Calculated properties

| Compound | Symmetry | System | Method | Remark | Result |
|---|---|---|---|---|---|
| Cs2Pd2PtSe4 | Fmmm | - | r2SCAN | - | mean interatomic distance between platinum and its 4 nearest neighbouring atoms 2.469 angstrom |
| TiMoS4 | Pm | two-dimensional (2D) nanosheet, 2 ML | PBE+D3(BJ) | - | mean density of states in a window of roughly ±0.2 eV centred on EF 0.549 states/eV per atom |
| MgZnO2 | Cmmm | (0 1 0) facet, 11.7 Å thick film | PBE | doubtful: it includes the strain energy of another functional's geometry | specific surface energy 3.20 J m⁻² |
| LiHg3 | P63/mmc | neutral Hg-on-Li antisite, 24-atom cell | PBEsol | doubtful | mean density of states in a window of roughly ±0.4 eV centred on EF 0.276 states/eV per atom |
| C40 niobium disilicide | P6222 | (0001) facet, 10.9 Å thick film | r2SCAN | - | mean density of states in a window of roughly ±0.2 eV centred on EF 0.720 states/eV per atom |
| WHfSe4 | Cm | sheet, 2 layers | rev-vdW-DF2 | - | mean density of states in a window of roughly ±0.2 eV centred on EF 0.540 states/eV per atom |
| BaPbTi2O6 | I4mm | - | PBEsol | doubtful: the cell and its end members may not have kept one structure | excess enthalpy over a mechanical mixture of P4mm BaTiO3 and P4mm PbTiO3 1.825 meV per atom |
| rhenium(VI) oxide | P6322 | Ta atom occupying a Re lattice site (Ta_Re), 1-in-6 doping, with +1.5% equibiaxial strain parallel to (0001) | PBEsol | - | lattice parameter along the a axis 4.920 angstrom; unit-cell edge length c 4.458 angstrom; mean distance between the dopant and its 6 nearest neighbours 1.970 angstrom; change in average atomic volume 1.385 % |